r2SCAN+U run on Mg2Mo3O8 [P6_3mc, #186] finished: G-modulus = 84 GPa, modulus of elasticity = 219 GPa